DFT results

compound; case; theory; remark; ²⁹Si isotropic hf coupling (Axx + Ayy + Azz)/3 [MHz]; ²⁹Si anisotropic HFCC A_aniso (A∥ = A_iso + 2A_aniso) [MHz]
Si-I; Ta_i, charge +2, spin 3/2, about Td symmetry, nucleus: Si with 4 Si at 2.34 to 2.44 Å and 1 Ta at 2.49 Å, 2.49 Å from the atom with the most spin, mean of 4 alike; HSE06; "sensitive to the k-mesh; the isotropic part lacks core polarization"; 10.5; 0.00